* tetragonal SrTiO3 (space group I4/mcm), vacancy of Sr, charge -2, atom: Sr with 12 O at 2.66 to 2.90 Å, 3.9 Å from the defect: r2SCAN ΔSCF (remark: such values missed their lab check, which had only other elements) binding-energy shift of the Sr 3d photoemission peak from its position in the defect-free material 0.12 eV, initial-state component of the strontium 3d XPS chemical shift, referenced to the defect-free host 0.12 eV, final-state relaxation contribution to the Sr 3d BE shift from the perfect-lattice value 0.00 eV